Formula; Space group; Case; Theory; Remark; Result
Ru2Ge3; Pbcn; interstitial B; DFT-r2SCAN; may include the filling of a band, for that concentration alone, with the framework broken; binding energy of a single interstitial B atom -3.10 eV
silver tantalate; R-3c; interstitial B; DFT-r2SCAN; may include the filling of a band; binding energy of a single interstitial B atom -1.97 eV
Ni5 Si2; Cccm; interstitial B; DFT-r2SCAN; -; "binding energy of a single interstitial B atom 0.13 eV; V(host + one B atom) − V(host) 5.9 Å^3; total magnetic moment of the cell with one extra B atom relative to the pristine cell 0.00 Bohr magnetons"
C2 Ta1 V2; R-3m; interstitial B; DFT-r2SCAN; with one C atom pushed out of its site; "binding energy of a single interstitial B atom 0.58 eV; V(host + one B atom) − V(host) 3.6 Å^3"
As3 Ca2 Pd9; C2/c; interstitial B; DFT-r2SCAN; -; "binding energy of a single interstitial B atom -0.63 eV; V(host + one B atom) − V(host) 12.8 Å^3; total magnetic moment of the cell with one extra B atom relative to the pristine cell 0.00 Bohr magnetons"
monoclinic Nb6C5; C2/m; interstitial B; DFT-r2SCAN; -; "binding energy of a single interstitial B atom -0.10 eV; V(host + one B atom) − V(host) 2.6 Å^3; total magnetic moment of the cell with one extra B atom relative to the pristine cell 0.00 Bohr magnetons"
Hf2 Ni4 Si4 Zr1; Immm; interstitial B; DFT-r2SCAN; -; "binding energy of a single interstitial B atom -1.67 eV; V(host + one B atom) − V(host) 7.5 Å^3; total magnetic moment of the cell with one extra B atom relative to the pristine cell 0.00 Bohr magnetons"
O1 Rh1 Sc3; Cmcm; interstitial B; DFT-r2SCAN; -; "binding energy of a single interstitial B atom 0.08 eV; V(host + one B atom) − V(host) 8.3 Å^3; total magnetic moment of the cell with one extra B atom relative to the pristine cell 0.00 Bohr magnetons"